Simulation summary

- amorphous In-Ga-Zn oxide (In:Ga:Zn = 2:1:2), O atom (bonded to 2 In and 2 Zn; 2.79 Å from the defect) at an O vacancy (charge +2; the missing O was bonded to 2 In and 2 Zn; nearest metals Zn at 1.8 Å, In at 2.3 Å, Zn at 2.9 Å, In at 2.9 Å and Zn at 3.2 Å): r2SCAN meta-GGA (remark: not checked against measurements; a learned potential made the glass; without the cell's charged background, about 0.2 eV higher per unit of positive charge; with the core hole its sign may differ) initial-state O 1s core-level shift (CLS) from the mean O binding energy in the defect-free film 0.13 eV, O 1s binding energy shift without final-state effects, relative to the same atom in the absence of the defect -0.03 eV
- a-In–Ga–Zn–O with cation ratio In:Ga:Zn = 10:1:1, In atom (bonded to 6 O; 2.60 Å from the defect) at interstitial H (charge -1; as a hydroxyl; nearest metals In at 2.6 Å, In at 2.6 Å, In at 2.6 Å, In at 2.7 Å and In at 3.4 Å): HSE06 on r²SCAN geometries (remark: such values missed their lab check, which had only other elements; a learned potential made the glass; it may ionize in a larger cell; metals trap two of the electrons, and in HSE06 such forms are almost never as stable as charge +1) ¹¹⁵In C_Q 120 MHz
- wurtzite Al₀.₇₅Sc₀.₂₅N with 2.08% B on the cation sublattice, relaxed lattice parameters and positions (zero stress), one Al₃₅Sc₁₂BN₄₈ SQS, no configurational averaging: r²SCAN+rVV10 (remark: not checked against measurements) a-axis lattice parameter 3.212 Å, lattice parameter c 4.973 Å
- polar o-Hf₀.₅Zr₀.₅O₂ with 12.5% of the cations replaced by C, 0 GPa, Hf₁₄Zr₁₄C₄O₆₄ quasirandom supercell, single configuration, single domain, 1-axis on the long axis, 3-axis on the polarization vector as defined from cubic fluorite: r2SCAN meta-GGA (remark: not checked against measurements; uncertain, as one strain is very soft; functionals disagree widely) d33 0.3 pm/V
- complex of one oxygen vacancy and 2 hydrogen atoms near the a-Al₂O₃/a-InGaZn₄O₇ interface, within non-crystalline InGaZn₄O₇, 2.2 Å from interface no. 1: HISS (remark: one site in one model; the glass itself may hold the carrier; the same calculation in HSE06 missed its lab check) +2/0 trap level above the valence band edge of amorphous InGaZn₄O₇ 2.91 eV
- TaH3Cp2 adsorbed on Si-terminated TaSi2(10-12): rev-vdW-DF2 ΔE_ZPE upon adsorption -0.01 eV, net charge of the adsorbed species by Bader analysis 0.05 e, change in work function due to adsorption of one adsorbate per 2.04 nm² -1.44 eV, highest harmonic vibrational frequency of the adsorbate 3163 cm^-1
- gaseous tris(acetylacetonato)cobalt (Co(acac)3), C atom (bonded to H and 2 C; one of 3 alike), molecule in vacuo: r²SCAN ΔSCF on r²SCAN+rVV10 geometries binding energy Eb of the carbon 1s level with respect to the vacuum level on a scale anchored to one measured peak 289.17 eV, ΔBE(C 1s) vs. gas-phase CH₄ (reference C bonded to 4 H) -1.67 eV, C 1s initial-state shift vs. C bound to 4 H in CH₄(g) 0.00 eV, core-hole screening part of the C 1s CLS relative to C coordinated to 4 H in an isolated CH₄ molecule -1.67 eV
- substitutional N at the O site in low-density amorphous InGaZnO₄ (ρ = 4.75 g/cm³), O position, pre-defect bond distances (Å): 1.88 (Ga), 2.01 (Zn), 2.26 (In), 2.45 (In): HSE06 (relaxed in HSE06) (remark: a learned potential made the glass; not checked against measurements, and a related check on crystals missed; the RPA puts such levels lower in energy; one site in one model) (+1/−1) level's depth below the conduction band minimum 0.80 eV
- a-InGaO (In:Ga = 1:5), O atom (bonded to 3 Ga; 2.75 Å from the defect) (the lower in coupling of 2 such) at an O vacancy holding one H (charge -1; as H on metal; the missing O was bonded to 3 Ga; nearest metals Ga at 1.6 Å, In at 1.8 Å, Ga at 2.1 Å, Ga at 3.1 Å and Ga at 3.4 Å): r2SCAN meta-GGA (remark: such values missed their lab check; a learned potential made the glass; metals trap two of the electrons, and in HSE06 such forms are almost never as stable as charge +1) ¹⁷O quadrupolar coupling constant C_Q 4.76 MHz, asymmetry ηQ of the quadrupole coupling tensor 0.53
- bare C54-TiSi2(001), surface Ti atom (bonded to 9 Si, and to N of the adsorbate; 2.1 Å below the adsorbate-free surface's top heavy atom) beside reacted NF3 (split into N (on Si and Ti), F (on Si) and 2 × F (on Ti)), coverage 0.64 per nm²: r²SCAN ΔSCF on r²SCAN+rVV10 geometries (remark: its lab check passed, but had no case like this; the thin slab distorts; the surface is metastable, as it has a lower form; other products may be lower) Ti 2p3/2 binding energy shift relative to the substrate peak 0.30 eV, initial-state part of BE(Ti 2p3/2) − BE(substrate Ti 2p3/2) 0.47 eV, ΔBE_final(Ti 2p3/2) vs. substrate peak -0.17 eV
- rutile TiO₂ with 1 Ti replaced by Zn and 1 oxygen vacancy in a supercell of 8 formula units, lowest-energy configuration found, relaxed to zero stress, space group Cm, parent rutile axes with a ≤ b: r²SCAN+rVV10 (remark: not checked against measurements; undoped rutile TiO2 comes out much too soft; includes local shifts around the defects) avg. Ti polar shift ∥ a 0.001 Å, b component of the average Ti polar displacement 0.001 Å, average polar shift of Ti in the c direction 0.100 Å
- pristine Mo(110), reaction MoO2Cl2 → MoO2Cl* + Cl* at a full inhibitor layer of acetic acid (bound by AcOH → C2H3O* + O* + ½ H2; 3.9 per nm²), less one molecule per cell,, at a gas pressure of 10 Pa, in a 1.54 nm² simulation cell: transition-state theory on optB88-vdW//r²SCAN+rVV10 (remark: not checked against measurements; with estimated vibrations) log10 of the rate constant from the adsorbed state in s⁻¹ at 400 °C 10.3